Computed values

formula	space group	theory	remark	result
B2 TiZn	-	PET-MAD-S 1.6 (machine-learned potential)	-	VRH shear modulus G 29.37 GPa; VRH-averaged elastic modulus E 81.12 GPa; elastic constant C11 123.0 GPa; elastic constant C12 108.9 GPa; elastic constant C44 67.84 GPa; polycrystalline Poisson's ratio ν (Hill average) 0.381
ordered InSb0.25As0.5P0.25	#111	PBE+D3	doubtful	VRH shear modulus G 22.83 GPa; VRH-averaged elastic modulus E 59.51 GPa; elastic constant C11 71.23 GPa; elastic constant C12 39.76 GPa; elastic constant C13 40.31 GPa; elastic constant C33 70.47 GPa